{"formula": "cubic MgY3N", "sg": "Pm-3m", "case": "neutral Mg vacancy (VMg), supercell of 40 atoms", "xc": "optB88-vdW", "density of states within about 0.4 eV of the Fermi level [states/eV per atom]": 0.884}
{"formula": "trigonal Hf2Zr2NbS10", "sg": "P3m1", "case": "P-on-S substitution (PS) (site 4 of 10), 1 of 30 replaced", "xc": "rMS-RPBEl", "density of states within about 0.4 eV of the Fermi level [states/eV per atom]": 0.272}
{"formula": "cubic Pd3Ag2S", "sg": "P4132", "case": "neutral Pd-on-S antisite defect (PdS), supercell of 24 atoms", "xc": "r²SCAN", "density of states within about 0.4 eV of the Fermi level [states/eV per atom]": 0.409}
{"formula": "cubic IrPtGe", "sg": "F-43m", "case": "Pd-on-Pt substitution (PdPt), 1 of 8 replaced", "xc": "BEEF-vdW", "density of states within about 0.4 eV of the Fermi level [states/eV per atom]": 0.373}